Calculated properties

- non-crystalline InGaZnO4, O atom (bonded to 2 In, 1 Ga and 1 Zn; 3.46 Å from the defect) at interstitial H (charge -1; as H on metal; nearest metals Zn at 1.6 Å, Zn at 1.7 Å, In at 3.2 Å, In at 3.2 Å and Ga at 3.3 Å): LAK on r2SCAN geometries (remark: such values missed their lab check; a learned potential made the glass; usually not the lowest form at this charge) ¹⁷O quadrupole coupling C_Q (eQV_zz/h) -1.60 MHz
- O interstitial in a TiN(001)/amorphous ZrO2/TiN(001) stack with 5.2 additional O per nm², embedded 2.3 Å in the electrode at interface 1, 8.6×10¹³ cm⁻²: DFT-PBEsol (remark: one site in one model; the defect moves or rebonds away from this site) Bader charge of the O atom -1.35 e
- B-tantalum pentoxide, Pb incorporated on the Ta sublattice, chemical potentials referenced to the elemental phases: r2SCAN with HSE06 band edges (remark: not checked against measurements) defect formation enthalpy with the Fermi energy at midgap 8.34 eV, stable charge state q at midgap EF -1 e
- an isolated pair of neutral Ga and Tl atoms, lowest electronic state found, relative to the separate atoms: scalar-relativistic Hartree-Fock (remark: not checked against measurements; lacks spin-orbit coupling, which matters here) energy relative to the separated atoms at R = 1.1 Å 135.9 eV, energy relative to the separated atoms at R = 1.2 Å 86.41 eV, energy relative to the separated atoms at R = 1.3 Å 55.62 eV, energy relative to the separated atoms at R = 1.4 Å 36.20 eV, energy relative to the separated atoms at R = 1.5 Å 23.75 eV, energy relative to the separated atoms at R = 1.6 Å 15.64 eV
- reaction in water from reactants Si(OH)2(NH2)(NHSiH3) and H3PO4 to products SiH3(NH2) and Si(OH)2(NH2)(OP(O)(OH)2), 1 M in pure H2O, no dissociation, no explicit solvent waters: ωB97M-V/C-PCM//B3LYP-D4 (remark: checked against only a few measurements) reaction free energy at 25 °C -39.1 kJ/mol
- HCl adsorbed on Co/Si-terminated CoSi(100) precovered with 8.5 Cl per nm², 1.17 nm² cell: optB88-vdW//rev-vdW-DF2 (remark: the same calculation in rev-vdW-DF2 missed its lab check on clean surfaces; the surface itself rearranges) adsorption energy ΔE_ads (exothermic negative) -0.27 eV
- gas-phase ion-pair dissociation e⁻ + WCl5(C2H4) → WCl4(C2H4)⁺ + Cl⁻ + e⁻: ωB97M-V//ωB97X-D3(BJ) (remark: not checked against measurements) minimum energy thermochemically required for the reaction at 0 K 6.96 eV
- isolated neutral P–Zr diatomic system, spin-polarized (unrestricted), lowest state found: scalar-relativistic MP2 (remark: unlike r2SCAN's) N↑ − N↓ at 1 Å separation 1, N↑ − N↓ at 1.4 Å separation 1, N↑ − N↓ at 1.5 Å separation 1
- β-silicon nitride [#176], B incorporated on the Si sublattice, charge 0, spin 1/2, about Cs symmetry, nucleus: Si with 4 N at 1.73 to 1.74 Å, 3.41 Å from the atom with the most spin, mean of 4 alike: DD-PBE0 on HSE06 geometries (remark: the isotropic part lacks core polarization) isotropic HFCC of ²⁹Si 3.73 MHz, ²⁹Si dipolar hyperfine coupling T (A∥ = a_iso + 2T) -0.48 MHz
- amorphous indium-zinc oxide (1:1 In:Zn), O atom (bonded to 1 In and 3 Zn; 3.09 Å from the defect) at an O vacancy holding one H (charge +1; as H on metal; the missing O was bonded to 4 In; nearest metals In at 2.1 Å, In at 2.2 Å, In at 2.2 Å, In at 2.4 Å and Zn at 3.5 Å): HSE06 on r2SCAN geometries (remark: such values missed their lab check; a learned potential made the glass) ¹⁷O quadrupole coupling C_Q (eQV_zz/h) -1.30 MHz
- wurtzite gallium nitride [#186], Au in an interstitial position, spin magnetic moments of 0 and 1 μB in charge states +1 and 0, respectively, metastable in charge state +1: HISS (remark: this method missed its lab check) E(+1/0) - E_VBM 3.40 eV, E_CBM - E(+1/0) 0.66 eV
- nitrided SiO2 on 4H-SiC(11-20), Si atom (bonded to 1 O at 1.60 Å, 1 N at 1.76 Å and 2 C at 1.84 to 1.88 Å; 1.8 Å from the defect's centre; 0.8 Å into the 4H-SiC from the interface) at a C dangling bond (backed by three Si) (charge 0; spin moment 1 μB; 0.8 Å into the 4H-SiC from the interface) in a stack: HSE06 ΔSCF (remark: atoms' shifts narrowly missed their lab check; one small model of the interface; the mean of any spin-split line; the frozen core made Si's shifts 12% too large in test molecules) EB(Si 2p) − ⟨EB⟩(Si 2p inside defect-free 4H-SiC) 0.86 eV
- ruthenium [#194], self-supporting film (orientation (0001), thickness 2.99 nm), 14-atomic-layer slab, ordered N adsorption on the top side at a coverage of 7.9 × 10¹⁴ atoms/cm²: RPBE on rescaled r2SCAN geometries (remark: not checked against measurements) [E(slab + n N) − E(slab) − (n/2) E(N2)]/n without ZPE -0.29 eV
- TaN [P-6m2], free-standing 0.43 nm thick (0001) film, 3 atomic layers, both faces Ta-terminated, 300 K, current along [11-20]: DFT (r2SCAN) (remark: not checked against measurements; magnetic here, unlike the bulk, perhaps spuriously; functionals differ widely on its moments) conductance per unit width in the ballistic limit (Fermi energy shifted by -0.2 eV) 8.74 G₀/nm, conductance per unit width in the ballistic limit (Fermi energy shifted by -0.1 eV) 7.57 G₀/nm, conductance per unit width in the ballistic limit (Fermi energy shifted by +0.1 eV) 6.04 G₀/nm, conductance per unit width in the ballistic limit (Fermi energy shifted by +0.2 eV) 5.00 G₀/nm
- OH⁻-mediated Si–N bond scission in the SiCN model cluster Si(OH)3-NHCH3 in water, associative pathway, 3 additional explicit waters, etchant concentration 1 mol/L: LC-ωPBE-D3(BJ)/SMD//B3LYP-D4 (remark: this method missed its lab check; ωB97M-V's Si-N barriers are far below those from measured etch rates) Δ‡G at 25 °C (greatest increase from the reactants or any preceding local minimum) 49.6 kJ/mol, log10 k (Eyring, per bond, k in s⁻¹, 25 °C, 1 M etchant) 4.1
- (101) surface of α-cristobalite SiO2 with a single-silanol density of 4.9 nm⁻², etch step (*O)3Si(CH3) + H(g) → (*O)3Si(CH2•) + H2(g) (H• taking H), 1.63 nm² surface cell: r2SCAN+rVV10 vibrational zero-point correction to ΔE‡ with respect to the pre-reaction adsorption complex -0.08 eV, zero-point energy correction to the TS energy with respect to the isolated reactants -0.05 eV, ZPE(adsorbed reactant state) − ZPE(separated reactants) 0.03 eV, zero-point vibrational energy (ZPVE) correction to the reaction energy, with reactants and products at infinite separation -0.10 eV